Calculated properties

r²SCAN gives a (110)-oriented surface of V3Mn (space group No. 225) (8.2 Å thick film) a computed band gap of 0.0 eV.

r2SCAN+D3(BJ)-ATM+SOC predicts that a (10-10)-oriented surface of LiSbF6 (space group No. 148) (4.5 Å thick film) has a computed band gap of 1.3 eV.